| Compound | Symmetry | Functional | Result |
|---|---|---|---|
| Tl₂HgF₆ | R3̄m, rhombohedral | HSE06 hybrid DFT | theoretical smallest valence-to-conduction band separation at the same k-point 2.22 eV |
| Na2CoTiO4 | Imma | r2SCAN meta-GGA | density ρ 4.31 g/cc; energy above the lowest-energy combination of other phases 58 meV/atom; cohesive energy 5.10 eV per atom |